DFT results

formula, system, method, remark, "F-Ga ICOHP (avg.), added F attached to 1 Ga [eV]", "⟨ICOBI⟩(F–Ga), added F, CN_Ga = 1"
"initially bare GaAs(110), after adsorbing 3.0 F per nm²", 1.35 nm² cell, r²SCAN+rVV10, "a rebuilt layer, which a real surface needn't reach; from a provisional projection", -6.82, 0.69